First-principles data

Compound & Symmetry & Case & Method & Result \\
\hline
InIr$_{2}$Ti$_{2}$ & P4/mbm, No. 127 & neutral iridium vacancy, 40-atom simulation cell & HSE06 & electronic DOS in a window of about ±0.4 eV centered on the Fermi energy 0.474 states/eV per atom \\
monoclinic Pt$_{3}$Si & - & iron dopant on a platinum site (site 1 of 3), Fe doping level: 16.7% & LDA & electronic DOS in a window of about ±0.4 eV centered on the Fermi energy 0.626 states/eV per atom; spin polarisation in the vicinity of the Fermi level -34.43 %; cell spin magnetic moment 2 μB; maximum local spin moment 1.817 μB \\